InGa4PAs4 [R3m, No. 160] by PET-OMat-S (machine-learned potential) (remark: without LO-TO splitting) => highest phonon wavenumber at q = 0 (without LO–TO splitting) 317 cm^-1
ZnHg3Se4 [I-42m, No. 121] by r2SCAN (remark: without LO-TO splitting) => highest phonon wavenumber at q = 0 (without LO–TO splitting) 201 cm^-1